{"compound": "LiK₂Rb₃Sb₂", "space_group": "R3̄m", "method": "DFT-PBEsol", "VRH shear modulus G [GPa]": 6.13, "isotropic Young's modulus in the Voigt–Reuss–Hill (VRH) scheme [GPa]": 15.90, "C11 [GPa]": 27.84, "C12 [GPa]": 10.02, "C13 [GPa]": 2.64}
{"compound": "Cs2MgPbP2", "space_group": "P-4m2", "method": "PET-OMat-S (machine-learned potential)", "VRH shear modulus G [GPa]": 5.93, "isotropic Young's modulus in the Voigt–Reuss–Hill (VRH) scheme [GPa]": 15.98, "C11 [GPa]": 30.56, "C12 [GPa]": 27.94, "C13 [GPa]": 10.86, "C33 [GPa]": 16.62}
{"compound": "PbZnNaSb", "space_group": "F4̄3m", "method": "DFT-PBEsol", "VRH shear modulus G [GPa]": 4.70, "isotropic Young's modulus in the Voigt–Reuss–Hill (VRH) scheme [GPa]": 13.53, "C11 [GPa]": 46.19, "C12 [GPa]": 32.24, "C44 [GPa]": 3.59, "ν (Hill average)": 0.439}
{"compound": "CsLiInBi", "space_group": "R3m", "method": "PET-OMAD-S (machine-learned potential)", "VRH shear modulus G [GPa]": 10.00, "isotropic Young's modulus in the Voigt–Reuss–Hill (VRH) scheme [GPa]": 24.84, "C11 [GPa]": 32.17, "C12 [GPa]": 10.56, "C13 [GPa]": 7.68, "C33 [GPa]": 28.65}